AgSbF₆ (space group Fm3̄m) was studied in r2SCAN, where its hydrostatic pressure coefficient of the energy gap equals -166 meV/GPa, its theoretical volume deformation potential of the band gap aV equals 5.16 eV, its theoretical volume deformation potential of the minimum direct band gap equals 5.15 eV and its K equals 31.1 GPa.
Within r2SCAN, Sc2HfTiAs4 (space group P2/m) is found to have a stiffness coefficient c44 of 85.1 GPa, a stiffness coefficient c55 of 87.4 GPa, a stiffness coefficient c66 of 67.4 GPa, a stiffness coefficient c15 of -24.8 GPa, a stiffness coefficient c25 of 28.7 GPa and a stiffness coefficient c35 of 1.8 GPa.
Within r2SCAN, RhIrGe₄ (space group C2/c) is found to have an ε2^inter(3 eV) of 11 and an ε2^inter(5 eV) of 9.4.
RaU(PO₄)₂ (space group C2/c) was studied in r²SCAN+U, where its mean Bader charge on radium atoms equals 1.76 e, its mean Bader charge on uranium atoms equals 2.77 e, its mean Bader charge on phosphorus atoms equals 3.87 e and its mean Bader charge on oxygen atoms equals -1.53 e.
Within r²SCAN+rVV10, C₁₀H₁₅CaNO₉P₂ (space group P1̄) is found to have a hole eff. mass (5° from bc-plane normal) of 10 m₀ and a hole effective mass at 9° from the b axis of 35 m₀.
D024 TiPd₃ was studied in r2SCAN, where its abs. cross section per particle volume (small sphere in water, 400–700 nm) equals 7.7 μm²/μm³ and its abs. cross section per particle volume (small sphere in water, 700–1350 nm) equals 1.8 μm²/μm³.
Ca₂Ir₂Sn (space group Immm) was studied in r2SCAN, where its DOS(EF) (with SOC) equals 0.41 per eV per atom.
SmFe3(BO3)4 (space group R32) was studied in HSE06 (remark: 4f moments left out), where its max abs(m) in Fe atomic spheres equals 4.08 μ_B.
The 99Ru Mössbauer spectrum of Sc₅Ru₄Au (space group P4/mmm) was studied in r2SCAN, where its ⟨δ⟩ relative to Ru metal equals -0.12 mm/s.
MgHf (space group P4/nmm) was studied in r2SCAN, where its CIELAB lightness equals 83, its color coordinate a* equals 0.00, its b* (CIELAB color) equals 0.00 and its metric chroma C*ab equals 0.00.
Within r2SCAN, ScCo₄In (space group F4̄3m) is found to have a CIELAB lightness of 80, a color coordinate a* of 4, a b* (CIELAB color) of 2 and a metric chroma C*ab of 4.
ordered Hg₀.₅Cd₀.₅Se (space group Pmn2₁) was studied in r²SCAN+rVV10, where its bulk modulus equals 53 GPa.
Within r2SCAN, TaNb₆Mo₃ (space group P2₁/m) is found to have a N_5d(EF) of Ta in states/(eV·Ta atom) of 1.03, a N_4d(EF) of Nb in states/(eV·Nb atom) of 0.81 and a N_4d(EF) of Mo in states/(eV·Mo atom) of 0.66.
Sc4Rh2Pd3 (space group P-3m1) was studied in r2SCAN, where its wavelength at the reflectance minimum equals 390 nm and its dip reflectivity R_dip equals 36 %.
ThHBr₂ (space group R3m) was studied in r²SCAN+rVV10, where its heat of formation equals -1.39 eV per atom.
Ti₄Nb₄Ru (space group Fmmm) was studied in r2SCAN, where its abs. cross section per particle volume (small sphere in water, 400–700 nm) equals 12 μm²/μm³ and its abs. cross section per particle volume (small sphere in water, 700–1350 nm) equals 3.8 μm²/μm³.